DFT results

[PBE+D3(BJ)] ZnSiN₂ (R3m), at 9 GPa: frequency of the lowest Γ-point optical mode (negative values denote imaginary frequencies) = 156.6 1/cm
[r²SCAN+D3(BJ)] copper scandium oxide CuScO₂ (Fm3̄m), at 8 GPa: computed band gap Eg = 2.57 eV; vs observed: CuScO2 (phase not stated) at ambient pressure: optical gap 3.3 eV
[PBE+U] SrYFe2O5 (I4/mmm): largest single-site spin moment (m_max) = 4.130 μB
[DFT (PBE)] PtNi₃GeSi₃ (Pm): unit-cell parameter a = 5.341 Å, b = 3.447 Å, length of lattice vector c = 5.836 Å, density ρ = 8.161 g cm⁻³, avg. NN distance rNN = 2.342 Å, β (conventional cell) = 90.33 deg
[MACE-MPA-0 (machine-learned potential)] PdCuSnBi intermetallic (P3m1): volume = 21.3 Å³/atom
[r²SCAN+D3(BJ)] ordered ReS₁.₅Se₀.₅ (P3m1), at 1.5 GPa: unit-cell parameter a = 3.201 Å, length of lattice vector c = 12.01 Å, density ρ = 8.531 g cm⁻³, avg. NN distance rNN = 2.402 Å, ⟨d⟩ from the Re site to its 6 NNs = 2.420 Å
[DFT (PBEsol)] PbSi₅C₆ (P3m1), +0.8% biaxial strain in the (10-10) plane: E_strain = 1.926 meV per atom, ⟨σ∥⟩ (tension positive) = 3.600 GPa
[revPBE+D3(BJ)] 4H-ZnS, -1.5% biaxial strain in the (0001) plane: computed lowest direct band-gap energy E_dir = 2.408 eV; vs observed: unstrained ZnS (4H, P63mc): band gap 3.85 eV